the product complex of the gas-phase ligand exchange PtCl2(CO)2 + Ga(CH3)3 → Pt(CH3)Cl(CO)2 + Ga(CH3)2Cl, singlet | ωB97X-D3(BJ) | Ga-Cl internuclear distance for the bond formed in going from reactants to products 2.24 Å | Mayer bond order of the new Ga–Cl bond made by the reaction 0.81